Calculated properties

Calculations on cubic RbKZn2F6 (Fm-3m) with WC (remark: doubtful: it includes the strain energy of another functional's geometry) yield an E_mix (ref. KZnF3 and RbZnF3, both Pm-3m) of 1.578 meV atom⁻¹.